Calculations on Al-terminated C2/m CuAl(001) with one adsorbed H atom per cell (cut with its top layer 0.22 Å above the next (Al) layer, termination variant 1, 146 Å² surface cell, cell with β = 125°) with r²SCAN (remark: not checked against measurements; the bare face reconstructs in this cell; includes a change of the whole surface's reconstruction) yield a k∥-conserving fraction of electron reflection of 0.61 and an interband reflection fraction for electrons of 0.47.